Computed values

We ran PW91 on HgSe (P3221) and found that its reciprocal of the direction-averaged inverse hole effective mass is 2.473 mₑ. In the lab, HgSe (zinc blende, F-43m) shows a hole mass of 0.78 m_e. We ran GGA-PBE on Pb2ScNbO6 (P4/mmm) (on the lattice of Ca2ScNbO6) (remark: doubtful) and found that its reciprocal of the direction-averaged inverse hole effective mass is 0.470 mₑ. We ran GGA-PBE on Tl$_3$AsSe$_3$ (R3m) (under biaxial strain of -2% in the (10$\bar{1}$0) plane) and found that its reciprocal of the direction-averaged inverse hole effective mass is 0.609 mₑ, its strain energy per atom is 1.166 meV/atom and its mean biaxial stress (tension positive) is -0.355 GPa. When a 2D form of InSe (+1.5% in-plane biaxial strain) is calculated with PBE+D3(BJ)+SOC, the reciprocal of the direction-averaged inverse hole effective mass is 2.945 mₑ. When ordered Hf$_{0.75}$Zr$_{0.25}$O$_2$ (P$\bar{4}$3m) is calculated with PBEsol+U (remark: doubtful), the reciprocal of the direction-averaged inverse hole effective mass is 1.933 mₑ. When MgSnS$_2$ (P4/nmm) is calculated with rVV10, the reciprocal of the direction-averaged inverse hole effective mass is 1.198 mₑ. When NaYC$_2$O$_6$ (C2) ([100] axis strained uniaxially by -1.6%) is calculated with GGA-PBE, the reciprocal of the direction-averaged inverse hole effective mass is 3.663 mₑ, the strain energy per atom is 1.027 meV/atom and the σ$_{uniaxial}$ (tensile > 0) is -1.437 GPa. When Hf2ZrTiS8 (Pmm2) (at 4.5 GPa) is calculated with GGA-PBEsol, the reciprocal of the direction-averaged inverse hole effective mass is 0.309 mₑ. We ran SCAN on Ba$_2$AlTaO$_6$ (P4/mmm) and found that its reciprocal of the direction-averaged inverse hole effective mass is 1.468 mₑ. When KNbS$_3$ (R3m) is calculated with GGA-PBE, the reciprocal of the direction-averaged inverse hole effective mass is 0.684 mₑ, the elastic stiffness constant C$_{11}$ is 77.24 GPa, the elastic stiffness constant C$_{12}$ is 34.58 GPa, the elastic stiffness constant C$_{13}$ is 24.71 GPa and the elastic stiffness constant C$_{33}$ is 62.34 GPa. When ordered Zr$_{0.5}$Ti$_{0.5}$O$_2$ (C2/m) is calculated with GGA-PBE, the reciprocal of the direction-averaged inverse hole effective mass is 2.673 mₑ. We ran BLYP on γ-Si3N4 (Fd-3m) (+1.6% biaxial strain in the (110) plane, other dimensions held) (remark: doubtful) and found that its reciprocal of the direction-averaged inverse hole effective mass is 0.753 mₑ. We ran rev-vdW-DF2 on ScSbSeTe$_2$ (Cm) and found that its reciprocal of the direction-averaged inverse hole effective mass is 0.658 mₑ. When HfSnS4 (P21/c) is calculated with GGA-PBE (remark: doubtful: the gap is so narrow that the bands may be inverted), the reciprocal of the direction-averaged inverse hole effective mass is 0.409 mₑ. We ran PW91 on a sheet of Cu2WS2Se2 (-0.8% biaxial strain in its plane) and found that its reciprocal of the direction-averaged inverse hole effective mass is 0.509 mₑ. We ran r2SCAN+D4 on Cd$_6$TeS$_3$Se$_2$ (Cm) (under biaxial strain of +1% in the (001) plane) (remark: doubtful) and found that its reciprocal of the direction-averaged inverse hole effective mass is 0.369 mₑ.